Simulation summary

1. amorphous gallium zinc oxide with an atomic Ga:Zn ratio of 1:1, O atom (of a hydroxyl; neighbours Zn at 1.96 Å (which has 3 O), Zn at 2.13 Å (4 O), Zn at 2.25 Å (4 O); H at 0.984 Å; 0.98 Å from the defect) at an O vacancy holding two H (charge +2; as one H on metal and a hydroxyl; the missing O was bonded to 1 Ga and 2 Zn; nearest metals Ga at 1.7 Å, Zn at 2.1 Å, Zn at 2.1 Å, Zn at 2.9 Å and Zn at 3.8 Å): LAK ΔSCF on r²SCAN geometries (remark: a learned potential made the glass; without the cell's charged background, about 0.2 eV higher per unit of positive charge) O 1s chemical shift in binding energy, referenced to the average of all O sites in the defect-free film 1.77 eV
2. perovskite LaLuO3, (110) film at -2% biaxial strain, space group Pnma, pseudocubic axes a ≤ b, single domain at 0 K and fixed strain: LDA (remark: not checked against measurements) mean static dielectric constant ε_0 27.4, static dielectric constant perpendicular to the film 24.7, static dielectric constant along a 26.2, b-axis static k value 26.2, zero-frequency relative permittivity for E ∥ c 30.0
3. gas-phase dissociation Ru(CO)4(py)⁻ (in loosely held pieces) → Ru(CO)4⁻ + pyridine, py: pyridine: ωB97M-V//ωB97X-D3(BJ) (remark: not checked against measurements) energy change on dissociation at 0 K 0.33 eV
4. threefold-coordinated Si atom (O_3≡Si•) near the interface of SiO2 on polar 4H-SiC faces, 4.6 Å into the amorphous SiO2 from interface 1, the Si face, (0001), of 4H-SiC against SiO2, total charge 0, reaction: Si• + H2S → Si-SH + H: RPBE (remark: one path at one site in one model; no saddle lies above both ends; not checked against measurements) energy barrier from the initial state to the transition state 0.45 eV, backward barrier 0.00 eV
5. gaseous MnCp(CO)(NH3), name: ammine(carbonyl)(cyclopentadienyl)manganese: r²SCAN-D4//ωB97X-D3(BJ) (remark: the singlet is spin-contaminated, so the true gap is probably about twice this; a ground state's spin is unsure) triplet-to-singlet electronic energy change 0.18 eV
6. gaseous TaOCl, name: chlorooxotantalum: binary-encounter-Bethe (BEB) theory on G0W0 levels//ωB97X-D3(BJ) (remark: not checked against measurements; a ground state's spin is unsure; spin-contaminated; lacks the spin-orbit correction) electron collisional ionisation rate coefficient in a Maxwellian plasma with kT_e = 2 eV 5.5e-16 m³/s, electron collisional ionisation rate coefficient in a Maxwellian plasma with kT_e = 3 eV 3.4e-15 m³/s, electron collisional ionisation rate coefficient in a Maxwellian plasma with kT_e = 5 eV 1.8e-14 m³/s, electron collisional ionisation rate coefficient in a Maxwellian plasma with kT_e = 10 eV 8e-14 m³/s
7. AlH3(N(CH3)3) adsorbed on Ir(111) precovered with 2.5 Me-amd per nm², 1.61 nm² cell, Me-amd: N,N'-dimethylacetamidinate: RPBE//rev-vdW-DF2 (remark: the same calculation in rev-vdW-DF2 missed its lab check on clean surfaces; it may split as it lands) adsorbate binding energy (negative = attractive) -1.55 eV
8. gaseous Zn(tBu)2, name: bis(tert-butyl)zinc: G0W0@ωB97X-D3(BJ)//ωB97X-D3(BJ) (remark: not checked against measurements) binding energy of the occupied level numbered 14 from the HOMO, degenerate sets counted once 17.7 eV, binding energy of the occupied level numbered 15 from the HOMO, degenerate sets counted once 18.1 eV, binding energy of the occupied level numbered 16 from the HOMO, degenerate sets counted once 22.0 eV, binding energy of the occupied level numbered 17 from the HOMO, degenerate sets counted once 24.8 eV
9. adsorbate-free Rh(111), band of the skeletal bend at N bonded to two C and two Rh (mixed with the rock of CH3 bonded to N; symmetric Rh-N stretch of N bonded to two C and two Rh; one mode per cell) at the reacting site after the step SiMe3(NMe2) → SiMe3* + NMe2*, cell area 1.0 nm²: r²SCAN+rVV10 (remark: the product may have lower forms) weight of the assigned motion in the band 50 %
10. gaseous W(PF3)4, name: tetrakis(trifluorophosphine)tungsten: ωB97M-V//ωB97X-D3(BJ) W 5d character of the vertically ionized orbital 73 %, P 3p character of the vertically ionized orbital 12 %, F 2p character of the vertically ionized orbital 8 %, ionized-orbital character not attributable to occupied free-atom shells (vertical ionization) 5 %, r_rms (ionized orbital, vertical ionization) 1.6 Å
11. wurtzite gallium(III) nitride, Be-Fe pair (Be_{Ga}–Fe_{Ga}), charge -1, spin 5/2, about C1 symmetry, nucleus: Ga with 4 N at 1.95 Å, 3.17 Å from the atom with the most spin: r²SCAN on HSE06 geometries ⁶⁹Ga quadrupole coupling constant 2.65 MHz, net spin within the atom's Voronoi cell 0.010 electrons
12. short-circuited TiB2(0001)/HfO2(001)/TiB2(0001) capacitor with a polar Pca2_1 film and Ti-terminated electrodes, 8 cation layers thick, AlB2-type TiB2 strained to match the film, abrupt interfaces, single domain, polarization referenced to cubic fluorite: PBEsol with a finer k-mesh on r²SCAN+rVV10 geometries (remark: the same calculation in HSE06 missed its lab check) Schottky barrier for electrons Φ_Bn (P away from the contact) 0.93 eV, electron barrier Φ_e at the interface with positive bound polarization charge 0.60 eV, hole injection barrier at the electrode from which the polarization points away 3.42 eV, φ_Bp at the interface where P points from the film into the electrode 3.75 eV
13. diamond cubic silicon in Fd-3m, interstitial Ru atom (Ru_{i}), overall spin moment 1 μB when the defect charge is +1, 2 μB when it is 0: HISS (remark: this method missed its lab check) (0/+1) defect level above the top of the valence band 0.20 eV, donor ionization energy (0/+1) 1.23 eV; vs observed: Si (Fd-3m): defect level above the valence band = 0.26 eV (for Ru, donor, interstitial (uncertain)), defect level above the valence band = 0.26 eV (for Ru, donor, probably interstitial, activation energy)
14. amorphous InGaZnO4, O atom (of those within 4 Å) whose 1s level changes most at interstitial H (charge -1): LAK on r²SCAN geometries (remark: such values missed their lab check; a learned potential made the glass; some sites aren't minima in HSE06; some sites include a lasting rearrangement of the glass; most sites probably have a lower form) mean magnitude of the ¹⁷O quadrupolar coupling constant C_Q over 66 sites 3.40 MHz, lowest absolute value of C_Q(¹⁷O) across 66 sites 0.98 MHz, highest absolute value of C_Q(¹⁷O) across 66 sites 5.68 MHz, 1σ width of the distribution of oxygen-17 quadrupolar coupling (C_Q) magnitudes over 66 sites 1.26 MHz, average absolute ¹⁷O quadrupole coupling constant C_Q for the 4 sites where O is bonded to 2 Ga and 1 Zn 4.84 MHz
15. product-side complex on the gas-phase ligand-exchange pathway from NbI5 + Al(C2H5)3 to Nb(C2H5)I4 + Al(C2H5)2I, multiplicity: singlet: ωB97X-D3(BJ) Al-I bond distance (bond that forms during the reaction) 2.62 Å, Mayer bond order for the aluminum–iodine bond established in the course of the reaction 0.64
16. O vacancy with added NH near the interface of SiO2 on Si(001) (model 2), at a depth of 5.2 Å in amorphous SiO2 from interface 1: r²SCAN (remark: one site in one model; not checked against measurements) NH-radical binding energy (bound if >0), q = 0 before and after binding 6.85 eV, binding energy (positive if bound) relative to a free NH radical, Fermi level at the VBM of Si 6.85 eV, E_b (>0 bound, free NH radical reference) at midgap E_F of Si 6.85 eV, passivation energy relative to a free NH radical (positive for binding), E_F at the conduction-band edge of Si 6.85 eV
17. MgO in Fm-3m, Ti on Mg's site, net spin 0 μB at charge +2 and 1 μB at charge +1: HSE06 (remark: such energies were too low in their lab check) classical (Franck-Condon) emission energy for radiative electron capture at charge +2 2.16 eV, vertical photoionization energy for electron emission from charge state +1 4.76 eV, vertical transition energy for radiative hole capture, initial charge state +1 1.78 eV, vertical photoionization energy for hole emission from charge state +2 4.38 eV
18. Al(CH3CH(CH2)CH3)3 adsorbed on Al/Ni-terminated NiAl(110) precovered with 6.1 Cl per nm², surface cell area 1.64 nm²: RPBE//rev-vdW-DF2 (remark: the same calculation in rev-vdW-DF2 missed its lab check on clean surfaces; the layer rearranges into a higher form than its reference, and a lower one may exist; an adsorbed state may be short-lived; it may split as it lands; the search may have missed a lower arrangement of the layer; it binds differently on the clean surface) E_ads − E_ads(clean surface), positive if weaker 0.46 eV
19. Ru2Si in Pnma, freestanding 0.8 nm (010) film, number of atomic layers N = 4: r²SCAN (remark: this method missed its lab check on elements' work functions) workfunction ϕ 4.79 eV
20. ordered In0.25Al0.75As in P-43m, Re substituting for Al (Re_{Al}), ordered compound, μ_i set to the pure elements: r²SCAN with HSE06 band edges (remark: not checked against measurements) energy of defect formation with the Fermi level at the gap centre 3.93 eV, favoured charge state with the Fermi energy at the middle of the band gap 0.00 e
21. h-BN in P63/mmc, Be on B's site next to a vacancy of B, at the measured lattice, charge -1, spin 1/2, about C1 symmetry, nucleus: B with 3 N at 1.39 to 1.45 Å, 1.39 Å from the atom with the most spin: r²SCAN on HSE06 geometries (remark: in a test radical the isotropic part was over 25% off the all-electron value) a_iso(¹¹B) -19.1 MHz, ¹¹B anisotropic hyperfine constant b (A∥ = a + 2b) 6.67 MHz
22. heavily Si-doped GaAlAs2 (P-4m2) with 3.12% substitution on the Al sublattice (3.4×10²⁰ cm⁻³), ordered alloy, neutral dopants in a periodic supercell, undoped r2SCAN lattice parameters, without SOC: TASK on r²SCAN geometries (remark: the same calculation in HSE06 missed its lab check) theoretical band-gap change ΔE_g for jellium electron doping of the pure host to the same carrier concentration -0.008 eV
23. freestanding TiO2 thin film with (110) surfaces and 4 cation layers derived from the orthorhombic α-PbO2-type structure (Pbcn), reference cell for hkl: 4.5 × 5.5 × 4.9 Å, adsorbate loading per face: 3 H2O per 35 Å²: one-shot HSE06 on r²SCAN+rVV10 orbitals and geometries (remark: not checked against measurements; some molecules are loosely bound and turn easily; sensitive to the arrangement of H) shift in bulk-based ionization potential from the bare-slab value (averaged over both surfaces) -0.45 eV
24. Si3H8(ads) → SiH3SiH2(ads) + SiH3(ads) on Mo3Si(110) (Si termination, Si precoverage 8.9 nm⁻²), surface cell area 1.35 nm²: rev-vdW-DF2 (remark: this method missed its lab check on clean surfaces' barriers; it binds differently on the clean surface) change in transition-state energy from the clean surface, with both energies relative to the gas 1.88 eV